Simulation summary

Calculations on cleavage fracture along a (100) sheet of H_i defects in monoclinic gallium(III) oxide in C2/m (β-gallia-type structure, axes b < c < a, β = 104°, 11.29 H per nm² or 2 per primitive cell of the plane, neutral cell, cut between atomic planes 1.83 Å apart, with O outermost on both sides, with H in the crystal before cleaving) with DFT (r2SCAN) (remark: the guests' form in the crystal is probably only metastable) yield a Bader charge on H (lower of 2 distinct values) of -0.14 e, a Bader charge on H (higher of 2 distinct values) of 0.12 e, a minimum H-H distance of 0.740 Å and a sheet-normal dilatation of 0.35 Å.

With DFT (r2SCAN), we obtain for one H substituting for O in amorphous In-Si-Zn oxide (In:Si:Zn = 3:1:2) (charge 0, with H bonded to Zn at 1.68 Å, In at 1.96 Å, and 2.69 Å from the nearest O) (remark: a learned potential made the glass) a net atomic charge of H from Bader analysis of -0.46 e.